Crystal, Symmetry, Method, Result
PdPtCuAu, P4mm, DFT (r2SCAN), field gradient Vzz (Au) 3.87 ×10²¹ V/m²; field gradient's asymmetry (Au) 0.00
AlIr2LaTa, "I-4m2, No. 119", DFT (r2SCAN), field gradient Vzz (Ir) -22.4 ×10²¹ V/m²; field gradient's asymmetry (Ir) 0.98; quadrupole coupling size (Ir) 442 MHz; highest NQR line (Ir) 254 MHz
AuIn3Sr2, "Fmmm, No. 69", DFT (r2SCAN), field gradient Vzz (Au) 34.0 ×10²¹ V/m²; field gradient's asymmetry (Au) 0.04; quadrupole coupling size (Au) 450 MHz; highest NQR line (Au) 225 MHz
Ga5PtTi6, "Immm, No. 71", DFT (r2SCAN), field gradient Vzz (Pt) -24.5 ×10²¹ V/m²; field gradient's asymmetry (Pt) 0.17
Al2IrV, "P4/mmm, No. 123", DFT (r2SCAN), field gradient Vzz (Ir) 3.18 ×10²¹ V/m²; field gradient's asymmetry (Ir) 0.00
Mg3Rh2Pt, P4/mmm, DFT (r2SCAN), field gradient Vzz (Pt) -7.34 ×10²¹ V/m²; field gradient's asymmetry (Pt) 0.00
AuInI4, I-4, r2SCAN+rVV10, field gradient Vzz (Au) 0.48 ×10²¹ V/m²; field gradient's asymmetry (Au) 0.00; quadrupole coupling size (Au) 6.30 MHz; highest NQR line (Au) 3.15 MHz
AlCoIrY2, "Imm2, No. 44", DFT (r2SCAN), field gradient Vzz (Ir) -25.5 ×10²¹ V/m²; field gradient's asymmetry (Ir) 0.82; quadrupole coupling size (Ir) 504 MHz; highest NQR line (Ir) 279 MHz
Rh2SbSr5, "I4/mcm, No. 140", DFT (r2SCAN), field gradient Vzz (Rh) -2.64 ×10²¹ V/m²; field gradient's asymmetry (Rh) 0.18; field gradient Vzz (Sb) 2.39 ×10²¹ V/m²; field gradient's asymmetry (Sb) 0.00; quadrupole coupling size (Sb) 31.3 MHz; highest NQR line (Sb) 9.40 MHz
Br8Hg2W, "P-1, No. 2", r2SCAN+rVV10, field gradient Vzz (Hg) -28.6 ×10²¹ V/m²; field gradient's asymmetry (Hg) 0.88; quadrupole coupling size (Hg) 268 MHz; highest NQR line (Hg) 150 MHz; field gradient's asymmetry (W) 0.19
Ca2La2Pt2Rh, "C2/m, No. 12", DFT (r2SCAN), field gradient Vzz (La) 4.14 ×10²¹ V/m²
Hf2Ir3V, "R-3m, No. 166", DFT (r2SCAN), field gradient Vzz (Ir) -19.8 ×10²¹ V/m²; field gradient's asymmetry (Ir) 0.42; quadrupole coupling size (Ir) 391 MHz; highest NQR line (Ir) 201 MHz
Au2ScSn, "Cmcm, No. 63", DFT (r2SCAN), field gradient Vzz (Au) 12.5 ×10²¹ V/m²; field gradient's asymmetry (Au) 0.48
TiIrPt2, P4/mmm, DFT (r2SCAN), field gradient Vzz (Ir) -5.99 ×10²¹ V/m²; field gradient's asymmetry (Ir) 0.00
Ir2La2TiZr, "Ibam, No. 72", DFT (r2SCAN), field gradient Vzz (Ir) 11.6 ×10²¹ V/m²; field gradient's asymmetry (Ir) 0.69; quadrupole coupling size (Ir) 229 MHz; highest NQR line (Ir) 123 MHz
Au2Ba4O8Sr, "I4/mmm, No. 139", DFT (r2SCAN), field gradient Vzz (Au) 18.3 ×10²¹ V/m²; field gradient's asymmetry (Au) 0.00; quadrupole coupling size (Au) 242 MHz; highest NQR line (Au) 121 MHz